Calculated properties

When the reaction Si(nPr)(OMe)3 → Si(nPr)(OMe)2* + OMe* (Si(nPr)(OMe)3 = trimethoxy(propyl)silane) on clean TiSi<sub>2</sub>(001) with the C54 structure (1.57 nm² surface unit cell) is calculated with RPBE//r²SCAN+rVV10 (remark: r2SCAN+rVV10 missed its lab check on barriers; a lower, reacted state exists; includes a rearrangement of the surface; the slab has a lower form), the activation barrier from the adsorbed state is -0.13 eV.
We ran LDA on r²SCAN+rVV10 geometries on a Wulff-shaped particle of θ (C2/m) Al2O3 (bare, from bulk and surface energies alone) (remark: the same calculation in r2SCAN+rVV10 missed its lab check) and found that its equivalent sphere diameter below which it is more stable than the α (corundum, R-3c) phase (at that phase's density) is 2.3 nm.